Calculated properties

Formula, Space group, Case, Functional, Result
orthorhombic Ga₃Ge₄P₃, Imm2, -, r²SCAN, calculated band gap 0.99 eV
monoclinic LiCa₂IO₆, P2₁/c, spin-unpolarized, r²SCAN, energy of formation -2.02 eV/atom
tetragonal NaSn₄, I4/m, -, r²SCAN, energy of formation 0.01 eV/atom
orthorhombic PbPdO₂, Imma, -, HSE, calculated least direct gap 1.41 eV